Simulation summary

compound  symmetry  system  theory  remark  result
Co4NiCu  Cm  -  MACE-MPA-0 (machine-learned potential)  -  energy of formation 0.1 eV per atom
antifluorite magnesium germanide  No. 225  (111) slab, 11.0 Å thin film  PW91  -  ionization potential 3.3 eV
PtTe  No. 166  palladium substituting for platinum ($\mathrm{Pd_{Pt}}$), 1 in every 14 substituted  LDA  doubtful: it includes the strain energy of another functional's geometry  substitution energy 0.0 eV
Sb$_{2}$Se$_{2}$Te  No. 160  neutral antimony interstitial ($\mathrm{Sb_{i}}$), +2% biaxial strain in the (0001) plane, 35-atom supercell  PBE+D3(BJ)  -  largest shift of a host atom 1.199 Å
BiFeO$_{2}$S  No. 99  neutral iron-on-bismuth antisite defect ($\mathrm{Fe_{Bi}}$), relative to the pure elements, supercell of 30 atoms  r2SCAN  doubtful: it includes the strain energy of another functional's geometry  defect formation energy 0.8 eV
ordered YTa$_{0.5}$Nb$_{0.5}$O$_{4}$  No. 3  -  r2SCAN  -  density 6.542 g/cm³; mean distance to the nearest neighbour 1.974 Å; lattice constant a 5.115 Å; lattice constant b 5.447 Å; lattice constant c 5.311 Å; β of the conventional cell 96.14 °
ScInGa$_{2}$O$_{6}$  No. 164  (10$\bar{1}$0) slab, 11.5 Å thin film  PBE  -  calculated band gap 1.9 eV
MgRuN$_{2}$  No. 160  (11$\bar{2}$0) slab, 4.9 Å thin film  PBE  -  mean distance to the nearest neighbour 1.897 Å; distance between the film's outermost nuclei 3.617 Å; shortest distance between two atoms 1.777 Å
nickel metavanadate  No. 12  -  rev-vdW-DF2  doubtful  mean electron mass 4.10 electron masses
ordered W$_{0.75}$Mo$_{0.25}$S$_{1.5}$Se$_{0.5}$  No. 8  neutral sulfur-site vacancy ($\mathrm{V_{S}}$) (site 5 of 6), relative to the pure elements, supercell of 36 atoms  PET-OMAD-S+D3(BJ) (machine-learned potential)  -  defect formation energy 3.5 eV
Au$_{4}$Ag  No. 12  (001) slab, 18.4 Å thin film  PBEsol  -  mean distance to the nearest neighbour 2.838 Å; distance between the film's outermost nuclei 16.98 Å; shortest distance between two atoms 2.788 Å
Ti$_{4}$CN$_{3}$  No. 221  niobium substituting for titanium ($\mathrm{Nb_{Ti}}$) (next to 6 N), dopant: Nb, 6.25%  PBEsol  -  density of states within about 0.4 eV of the Fermi level 0.370 states/eV per atom
antimony triiodide  No. 162  neutral lithium interstitial ($\mathrm{Li_{i}}$), I-rich case, periodic cell with 24 atoms  r2SCAN+D3(BJ)  doubtful: it includes the strain energy of another functional's geometry  defect formation energy -1.0 eV
K2PtCl4  P4/mmm  Sb substituting for Pt, 16.7% Sb  PBE  doubtful  net spin moment of the cell 1.013 μB; largest spin moment on one atom 0.325 μB
In3Al2As2Sb3  Imm2  (100) surface, 4.4 Å film  PBE+D3(BJ)  -  electron affinity 3.9 eV
IrPt$_{2}$Pd$_{2}$Ni$_{3}$Si$_{4}$  No. 6  -  optB86b-vdW  doubtful: it includes the strain energy of another functional's geometry  energy of formation -0.6 eV per atom